Calculated properties

hexagonal AuGe (P63/mmc) by PBEsol (remark: without LO-TO splitting) => highest zone-center phonon frequency 166 cm-1
orthorhombic LuPt (Cmcm) by r²SCAN (remark: without LO-TO splitting) => highest zone-center phonon frequency 136 cm-1
α-Pt2Si by HSE06 (remark: without LO-TO splitting) => highest zone-center phonon frequency 333 cm-1
orthorhombic ClN3 (Cmc21) by LDA (remark: without LO-TO splitting) => highest zone-center phonon frequency 2194 cm-1
trigonal Al2Si (P-3m1) by LDA (remark: without LO-TO splitting) => highest zone-center phonon frequency 319 cm-1
NbTe2Br2 (P-1), +4.5% biaxial strain in the (001) plane, other dimensions held by PET-OMat-S+D3(BJ) (machine-learned potential) (remark: without LO-TO splitting) => highest zone-center phonon frequency 248 cm-1
monoclinic ordered Ba2AsCl0.5Br0.5 (P2/m) by r²SCAN (remark: without LO-TO splitting) => highest zone-center phonon frequency 154 cm-1
tetragonal ILi4N (P4/nmm) by PBEsol+D3(BJ) (remark: without LO-TO splitting) => highest zone-center phonon frequency 722 cm-1
tetragonal HI2K (I4/mcm) by sX-LDA (remark: without LO-TO splitting) => highest zone-center phonon frequency 723 cm-1
tetragonal Be2CdPbSe4 (I-4) by HSE06 (remark: without LO-TO splitting) => highest zone-center phonon frequency 468 cm-1
anti-CdI2-type CTa2, (11-20)-plane biaxial strain: +0.8% by MACE-MPA-0 (machine-learned potential) (remark: without LO-TO splitting) => highest zone-center phonon frequency 565 cm-1
CdMg3S2Te2 (Pm), +1.5% biaxial strain in the (001) plane by PBEsol (remark: without LO-TO splitting) => highest zone-center phonon frequency 342 cm-1
tetragonal ordered Mg0.5Zn0.5S (I-42d) by vdW-DF-cx (remark: without LO-TO splitting) => highest zone-center phonon frequency 356 cm-1
cubic ordered Cs0.5Rb0.5VN2 (F-43m) by PBEsol (remark: without LO-TO splitting) => highest zone-center phonon frequency 1055 cm-1
orthorhombic Co2CuZr2 (Immm) by r²SCAN (remark: without LO-TO splitting) => highest zone-center phonon frequency 263 cm-1
tetragonal CdF2I2Rb2 (I4/mmm), (001)-plane biaxial strain: -1% by PBEsol (remark: without LO-TO splitting) => highest zone-center phonon frequency 222 cm-1